Simulation summary

Q: What does r2SCAN with independent particles and HSE06's gap, at long wavelengths give for Nd2CdO2Se2 in P42/nmc, no. 137?
A: The zero-frequency birefringence at the independent-particle level is 0.042 and the n(0) (IPA) is 2.40.

Task: estimate the r2SCAN+rVV10 with independent particles and HSE06's gap, at long wavelengths result for AgMgGaSe3 in Cm.
Answer: zero-frequency birefringence at the independent-particle level 0.031 and n(0) (IPA) 2.47

Task: estimate the r2SCAN with independent particles and HSE06's gap, at long wavelengths result for InAlO3 in P63/mmc, no. 194.
Answer: zero-frequency birefringence at the independent-particle level 0.045 and n(0) (IPA) 1.84

Task: estimate the r2SCAN with independent particles and G0W0's gap, at long wavelengths result for Ca3MoO6 in R-3, no. 148.
Answer: zero-frequency birefringence at the independent-particle level 0.026 and n(0) (IPA) 2.00

Q: What does r2SCAN+U with independent particles and r2SCAN+U's gap, at long wavelengths give for trirutile Ta2VO6?
A: The zero-frequency birefringence at the independent-particle level is 0.184 and the n(0) (IPA) is 2.61.

Task: estimate the r2SCAN with independent particles and HSE06's gap, at long wavelengths result for ordered BeTe0.6Se0.4 in I-4m2, no. 119.
Answer: zero-frequency birefringence at the independent-particle level 0.010 and n(0) (IPA) 2.53

Q: What does r2SCAN with independent particles and HSE06's gap, at long wavelengths give for CdBe4Te5 in I-4m2, no. 119?
A: The zero-frequency birefringence at the independent-particle level is 0.056 and the n(0) (IPA) is 2.66.

Task: estimate the r2SCAN with independent particles and HSE06's gap, at long wavelengths result for Ba2ZnAs2 in Ibam, no. 72.
Answer: zero-frequency birefringence at the independent-particle level 0.214 and n(0) (IPA) 3.02

Q: What does r2SCAN+rVV10 with independent particles and HSE06's gap, at long wavelengths give for CdAl4As4Se in R3m, no. 160?
A: The zero-frequency birefringence at the independent-particle level is 0.048 and the n(0) (IPA) is 2.78.

Task: estimate the r2SCAN+rVV10 with independent particles and HSE06's gap, at long wavelengths result for ordered Mg0.5Cd0.5Te in P-4m2, no. 115.
Answer: zero-frequency birefringence at the independent-particle level 0.001 and n(0) (IPA) 2.46

Q: What does r2SCAN+rVV10 with independent particles and HSE06's gap, at long wavelengths give for ilmenite-type ZnTiO3 in R-3?
A: The zero-frequency birefringence at the independent-particle level is 0.148 and the n(0) (IPA) is 2.20.

Task: estimate the r2SCAN with independent particles and HSE06's gap, at long wavelengths result for Ta2O5 in Pmmn.
Answer: zero-frequency birefringence at the independent-particle level 0.252 and n(0) (IPA) 2.08
Experimentally, Ta2O5 (phase not stated) has a refractive index of 2.27 (at 488 nm).